| Compound | Space group | Case | Theory | Result |
|---|---|---|---|---|
| Ag9 Cu1 | P4/m | +3% biaxial strain in the (100) plane | DFT (LDA) | density of states within about 0.2 eV of the Fermi level 0.275 states/eV per atom |
| Ba2SnTiO6 | Fm-3m | - | WC | theoretical band gap 2.67 eV |
| TaMn2Ga | P4/mmm | +3.6% biaxial strain in the (001) plane | DFT (PBEsol) | strain normal to the (001) plane -3.935 % |
| TaNi5 | F-43m | - | DFT (r2SCAN) | volume 11.5 Å³ per atom |